Simulation summary

Y2Ir2Cu (No. 71) | HSE06 hybrid DFT | near-Fermi-level density of states (DOS, window half-width ≈ 0.2 eV) 0.417 states/eV per atom
CaAuAg (No. 44) | DFT-LDA | near-Fermi-level density of states (DOS, window half-width ≈ 0.2 eV) 0.338 states/eV per atom
Ta5TiC3 (No. 156) | r2SCAN meta-GGA | near-Fermi-level density of states (DOS, window half-width ≈ 0.2 eV) 0.419 states/eV per atom
CaScSe2 (No. 123), in the unit cell of CaYSe2 | r2SCAN meta-GGA | near-Fermi-level density of states (DOS, window half-width ≈ 0.2 eV) 0.491 states/eV per atom | average electron speed at the Fermi level 4.890 10⁵ m/s | direction-averaged Drude plasma frequency 3.737 eV | unscreened plasma energy in the basal plane 3.791 eV | free-carrier plasma energy in the c direction 3.628 eV | directionally averaged resistivity–mean free path product 18.74 10⁻¹⁶ Ω m²
TiIrNiZn (No. 119) | HSE06 hybrid DFT | near-Fermi-level density of states (DOS, window half-width ≈ 0.2 eV) 0.293 states/eV per atom | average electron speed at the Fermi level 6.567 10⁵ m/s
ScAlGe (No. 139) | GGA-PBEsol | near-Fermi-level density of states (DOS, window half-width ≈ 0.2 eV) 0.405 states/eV per atom | Hill shear modulus 48.42 GPa | Hill-averaged Young's modulus 124.2 GPa | elastic stiffness coefficient c11 160.7 GPa | elastic stiffness coefficient c12 82.33 GPa | elastic stiffness coefficient c13 37.13 GPa
CaInF6 (No. 225) | GGA-PBEsol | near-Fermi-level density of states (DOS, window half-width ≈ 0.2 eV) 1.677 states/eV per atom | Hill shear modulus 13.56 GPa | Hill-averaged Young's modulus 37.45 GPa | elastic stiffness coefficient c11 123.0 GPa | elastic stiffness coefficient c12 16.92 GPa | elastic stiffness coefficient c44 2.67 GPa
Hf3TaN4 (No. 187) | r2SCAN meta-GGA | near-Fermi-level density of states (DOS, window half-width ≈ 0.2 eV) 0.332 states/eV per atom
La2PTe (No. 123) | SCAN | near-Fermi-level density of states (DOS, window half-width ≈ 0.2 eV) 0.375 states/eV per atom | average electron speed at the Fermi level 6.981 10⁵ m/s
Y2NiAuC (P4/mmm), on the lattice of Y2NiCuC | r2SCAN meta-GGA | near-Fermi-level density of states (DOS, window half-width ≈ 0.2 eV) 0.591 states/eV per atom | largest on-site spin moment 0.000 Bohr magnetons | direction-averaged Drude plasma frequency 4.697 eV | unscreened plasma energy in the basal plane 4.075 eV | free-carrier plasma energy in the c direction 5.743 eV | directionally averaged resistivity–mean free path product 11.59 10⁻¹⁶ Ω m²
Fe2CoZn (No. 99) | r2SCAN meta-GGA | near-Fermi-level density of states (DOS, window half-width ≈ 0.2 eV) 0.274 states/eV per atom | average electron speed at the Fermi level 5.836 10⁵ m/s | spin polarization near the Fermi level 10.81 % | largest on-site spin moment 2.879 Bohr magnetons
Zn4N2BrI (No. 166) | BEEF-vdW | near-Fermi-level density of states (DOS, window half-width ≈ 0.2 eV) 0.115 states/eV per atom
MoPt4 (No. 87) | WC | near-Fermi-level density of states (DOS, window half-width ≈ 0.2 eV) 0.927 states/eV per atom
PtAg (No. 164), in the unit cell of AuAg | PBEsol+SOC | near-Fermi-level density of states (DOS, window half-width ≈ 0.2 eV) 0.787 states/eV per atom | average electron speed at the Fermi level 4.086 10⁵ m/s
Hf2PtPd (No. 123) | r2SCAN meta-GGA | near-Fermi-level density of states (DOS, window half-width ≈ 0.2 eV) 0.815 states/eV per atom | average electron speed at the Fermi level 5.582 10⁵ m/s | direction-averaged Drude plasma frequency 6.301 eV | unscreened plasma energy in the basal plane 6.172 eV | free-carrier plasma energy in the c direction 6.552 eV | directionally averaged resistivity–mean free path product 7.516 10⁻¹⁶ Ω m²
Ca3AuAl3Si2 (P-62m), on the lattice of Ca3NiAl3Si2 | SCAN | near-Fermi-level density of states (DOS, window half-width ≈ 0.2 eV) 0.192 states/eV per atom